Computed values

DFT-r2SCAN gives a cobalt dopant on a silicon site (site 8 of 8) in rhombohedral ordered Sn₀.₂Si₀.₈ [R3m] (1 of 32 replaced) (remark: doubtful: the moment doesn't fit the electron count, so bands are partly filled on this k-mesh) a M_tot per cell of 0.509 μB and a largest on-site spin moment of 0.580 μB.

PBE+D3(BJ) gives Bi substituting for Ge in beta-Ge3N4 [P63/m] (1 in 12) (remark: doubtful) a M_tot per cell of 0.500 μB and a largest on-site spin moment of 0.121 μB.

PBE+D3(BJ) gives a bromine dopant on a sulfur site (site 1 of 4) in monoclinic MoSSe [Cm] (with 12.5% bromine) (remark: doubtful) a M_tot per cell of 0.239 μB and a largest on-site spin moment of 0.068 μB.

DFT-r2SCAN gives a neutral indium-site vacancy in rhombohedral AlGa₂InO₆ [R3] (40-atom simulation cell) a M_tot per cell of 3 μB and a largest on-site spin moment of 0.509 μB.

DFT-PBE gives a selenium dopant on an iodine site (4-fold site) in hexagonal BaI₂ (with 8.33% selenium) a M_tot per cell of 1 μB.

DFT-PBEsol gives a neutral titanium-site vacancy (site 1 of 2) in tetragonal Ti₂SrBaO₆ [P4mm] (30-atom simulation cell) a M_tot per cell of 3.998 μB and a largest on-site spin moment of 0.563 μB.

DFT-r2SCAN gives N substituting for O (site 4 of 6) in SbTiNbO6 [P-1] (4.17% N) a M_tot per cell of 1 μB and a largest on-site spin moment of 0.571 μB.

DFT-PBEsol gives a neutral arsenic-site vacancy (next to 3 Al and 1 In) in monoclinic Al₃In₄P₅As₂ [Cm] (42-atom simulation cell) (remark: doubtful) a M_tot per cell of 0.262 μB and a largest on-site spin moment of 0.018 μB.

DFT-PBEsol gives Te substituting for Br in SbSeBr [Pnma] (1 in 8) (remark: doubtful: the moment doesn't fit the electron count, so bands are partly filled on this k-mesh) a M_tot per cell of 0.824 μB and a largest on-site spin moment of 0.227 μB.

DFT (LDA) predicts that a chlorine dopant on a selenium site (site 1 of 3) in triclinic Bi₂Y₂Se₃Te₃ [P1] (1 of 9 replaced) (remark: doubtful) has a M_tot per cell of 0.282 μB and a largest on-site spin moment of 0.066 μB.

DFT-PBE predicts that a mercury dopant on an aluminum site in trigonal AlGaCu₂O₄ [P3̄m1] (1 of 4 replaced) has a M_tot per cell of 1 μB and a largest on-site spin moment of 0.115 μB.

DFT-PBE gives a nitrogen dopant on an oxygen site (site 3 of 10) in monoclinic VNb₂TaO₁₀ [Pm] (with 5% nitrogen) a M_tot per cell of 0.943 μB and a largest on-site spin moment of 0.680 μB.